crystal  case  functional  remark  result
gas-phase reaction Mn(iPr-amd)2 + H2O → Mn(OH)(iPr-amd) + HiPr-amd  iPr-amd: N,N'-diisopropylacetamidinato  PBE0-D3(BJ)  not checked against measurements  298 K reaction enthalpy 53.6 kJ/mol; ΔS of reaction at T = 298 K and p = 1 bar 53 J/(mol K)
the gas-phase reaction BH2(iPr) → BH3 + propene  -  ωB97M(2)//PBE0-D3(BJ)  not checked against measurements  298 K reaction enthalpy 126.0 kJ/mol